With rev-vdW-DF2//r2SCAN+rVV10, we obtain for the reaction O-H* + ZnEt2 → O-ZnEt* + C2H6 (ZnEt2 = diethylzinc) on amorphous HfO2 with 6.7×10¹⁴ OH/cm² (slab cell with a surface area of 1.19 nm²) (remark: not checked against measurements; one patch of a glass that a learned potential made) an energy of the adsorbed products relative to the separated reactants of -1.87 eV, a reaction energy to the fully separated products, referenced to the separated reactants of -1.64 eV, an energy of the separated products relative to the separated reactants, with surface annealing of -1.72 eV and a desorption energy of the gaseous by-product of 0.23 eV.

With HSE06-D3(BJ)//r2SCAN+rVV10, we obtain for the reaction O-H* + Hf(NEtMe)4 → O-Hf(NEtMe)3* + HNEtMe (Hf(NEtMe)4 = tetrakis(ethylmethylamido)hafnium) on (101) surface of α-cristobalite SiO2 with 4.9 single Si-OH groups per nm² (slab cell with a surface area of 1.63 nm²) (remark: not checked against measurements) an energy of the adsorbed products relative to the separated reactants of -2.57 eV, a reaction energy to the fully separated products, referenced to the separated reactants of -1.87 eV and a desorption energy of the gaseous by-product of 0.70 eV.

With rev-vdW-DF2//r2SCAN+rVV10, we obtain for the reaction Ru(cymene)(chd) → Ru(cymene)* + chd (Ru(cymene)(chd) = (1,3-cyclohexadiene)(p-cymene)ruthenium) on Mo native oxide, modeled as a-MoO3 with 4.1 OH/nm² (slab cell with a surface area of 1.46 nm²) (remark: not checked against measurements; one patch of a glass that a learned potential made) a reaction energy to the fully separated products, referenced to the separated reactants of -0.38 eV.

Calculations on the reaction [C4H9O3P]H* + HfCl4 → [C4H9O3P]HfCl3* + HCl at a full inhibitor layer of butylphosphonic acid (bound by BuPO3H2 + OH* → PC4H10O3* + H2O; 1.4 per nm²) on amorphous WO3 with 4.1 OH per nm² (a model of tungsten's native oxide) (1.46 nm² cell) with r2SCAN+rVV10 (remark: not checked against measurements; one patch of a glass that a learned potential made) yield a reaction energy to the fully separated products, referenced to the separated reactants of -0.79 eV.

With r2SCAN+rVV10, we obtain for the reaction HfI4 → HfI3* + I* at a full inhibitor layer of butanethiol (bound by BuSH → C4H9S* + ½ H2; 6.1 per nm²), less one molecule per cell, on clean (110) facet of W (slab cell with a surface area of 1.48 nm²) (remark: not checked against measurements; the inhibitors move aside, over an unknown barrier; the reference layer relaxed to a lower form) an energy of the adsorbed products relative to the separated reactants of -0.02 eV.

With r2SCAN+rVV10, we obtain for the reaction Mo(PhEt)2 → C16H19Mo* + H* (by C-H scission; Mo(PhEt)2 = bis(ethylbenzene)molybdenum) on bare C54-TiSi2(001) (1.57 nm² cell) (remark: not checked against measurements; a structure isn't fully relaxed; the slab has a lower form) an energy of the adsorbed products relative to the separated reactants of -3.01 eV.

Calculations on the reaction Ge-H* + SiH3Cl → Ge-Cl* + SiH4 on Si0.5Ge0.5(100)(2×1) at 1 ML H coverage (one H on each dimer atom) (slab cell with a surface area of 1.22 nm²) with ωB97M-V//r2SCAN+rVV10 (remark: not checked against measurements; one random arrangement of the alloy) yield an energy of the adsorbed products relative to the separated reactants of -0.11 eV, a reaction energy to the fully separated products, referenced to the separated reactants of 0.12 eV and a desorption energy of the gaseous by-product of 0.22 eV.

Calculations on the reaction MoO2Cl2 → MoO2Cl* + Cl* at a full inhibitor layer of (dimethylamino)dimethyl(3,3,3-trifluoropropyl)silane (bound by SiMe2(C2H4CF3)(NMe2) → SiC7H15NF3* + ½ H2; 2.0 per nm²), less one molecule per cell, on bare Mo(110) (1.54 nm² cell) with r2SCAN+rVV10 (remark: not checked against measurements) yield an energy of the adsorbed products relative to the separated reactants of -5.45 eV.

With rev-vdW-DF2//r2SCAN+rVV10, we obtain for the reaction RuO4 → RuO3* + O* at a full inhibitor layer of butyltrihydroxysilane (bound by Si(nBu)(OH)3 → SiC4H11O3* + ½ H2; 5.1 per nm²) on clean (0001) facet of Ru (slab cell with a surface area of 1.57 nm²) (remark: not checked against measurements; other bonds change too) an energy of the adsorbed products relative to the separated reactants of -3.57 eV.

Calculations on the reaction [C4H9S]* + Si2Cl6 → Cl* + [C4H9S]Si(SiCl3)Cl2 at a full inhibitor layer of butanethiol (bound by BuSH → C4H9S* + ½ H2; 5.6 per nm²), less one molecule per cell, on bare (100) face of TiN (slab cell with a surface area of 1.78 nm²) with rev-vdW-DF2//r2SCAN+rVV10 (remark: not checked against measurements; other bonds change too; the reference layer relaxed to a lower form) yield an energy of the adsorbed products relative to the separated reactants of 0.27 eV and a reaction energy to the fully separated products, referenced to the separated reactants of 0.76 eV.

Calculations on the reaction Si-H* + Si3H8 → Si-SiH3* + SiH3(SiH3) on Si(110), with one H on each top Si atom (1.25 nm² cell) with HSE06-D3(BJ)//r2SCAN+rVV10 (remark: not checked against measurements) yield an energy of the adsorbed products relative to the separated reactants of -0.52 eV, a reaction energy to the fully separated products, referenced to the separated reactants of -0.24 eV and a desorption energy of the gaseous by-product of 0.28 eV.

With rev-vdW-DF2//r2SCAN+rVV10, we obtain for the reaction Ta(NMe2)5 → Ta(NMe2)4* + NMe2* (Ta(NMe2)5 = pentakis(dimethylamido)tantalum) at a full inhibitor layer of acetic acid (bound by AcOH → C2H3O2* + ½ H2; 5.2 per nm²), less one molecule per cell, on pristine cubic TaN(100), distorted (slab cell with a surface area of 1.54 nm²) (remark: not checked against measurements; a product has no bond to the surface, and might desorb; its electronic state is in doubt; the ideal slab's distortion is peculiar to this cell) an energy of the adsorbed products relative to the separated reactants of -0.47 eV.

With rev-vdW-DF2//r2SCAN+rVV10, we obtain for the reaction C5H14NSi* → CH3* + C4H11NSi* at a full inhibitor layer of (dimethylamino)trimethylsilane (bound by SiMe3(NMe2) → SiC5H14N* + ½ H2; 2.0 per nm²) on clean (0001) facet of Co (slab cell with a surface area of 1.47 nm²) (remark: r2SCAN+rVV10 missed its lab check on layers' densities and losses; the products may lie far above their lowest places) a reaction energy before product desorption of 0.13 eV.

With optB88-vdW//r2SCAN+rVV10, we obtain for the reaction HfCp(NMe2)3 → Hf(C5H5)(NMe2)2* + NMe2* (HfCp(NMe2)3 = (cyclopentadienyl)tris(dimethylamido)hafnium) on wurtzite CoO(0001) with 5.7 bridging OH per nm² (a model of native cobalt oxide) (slab cell with a surface area of 1.40 nm²) (remark: not checked against measurements; this method nearly closes the oxide's gap) an energy of the adsorbed products relative to the separated reactants of -1.98 eV.

Calculations on the reaction Si-H* + MoCl5 → Si-Cl* + MoHCl4 on β-Si3N4(0001) surface terminated with 6.0 Si-H and 6.0 NH groups per nm² (slab cell with a surface area of 1.50 nm²) with r2SCAN+rVV10 (remark: not checked against measurements) yield an energy of the adsorbed products relative to the separated reactants of -0.80 eV, a reaction energy to the fully separated products, referenced to the separated reactants of -0.32 eV and a desorption energy of the gaseous by-product of 0.48 eV.

With HSE06-D3(BJ)//r2SCAN+rVV10, we obtain for the reaction Ge-H* + PH2(tBu) → Ge-PH(tBu)* + H2 (PH2(tBu) = (tert-butyl)phosphine) on Ge(100)-2×1:H, with a single H on every dimer atom (slab cell with a surface area of 1.28 nm²) (remark: not checked against measurements) an energy of the adsorbed products relative to the separated reactants of -0.66 eV, a reaction energy to the fully separated products, referenced to the separated reactants of -0.59 eV and a desorption energy of the gaseous by-product of 0.07 eV.